Compound & Space group & System & Method & Basal-plane ρλ [10⁻¹⁶ Ω m²] & (ρλ)_c [10⁻¹⁶ Ω m²] \\
\hline
Ti2RuAl & P4/mmm & - & DFT (PBE) & 9.664 & 15.67 \\
MoSi2-type Ni2Ta & - & - & DFT (PBE) & 12.56 & 15.52 \\
WVCN & P3m1 & on the lattice of NbWCN & DFT (PBEsol) & 49.59 & 45.73 \\
Ca2N (dicalcium nitride) & R-3m & - & DFT (PBE) & 22.49 & 252.9 \\
SnPdAuIn & P3m1 & - & DFT (PBEsol) & 8.204 & 13.57 \\
VTaN2 & P3m1 & - & DFT (PBE) & 29.66 & 18.62 \\
1T-TiTe2 & P-3m1 & on the lattice of ZrTe2 & PBE+D3(BJ) & 24.28 & 49.29 \\
Ir2AgTi & P4/mmm & - & DFT (PBEsol) & 8.946 & 13.26 \\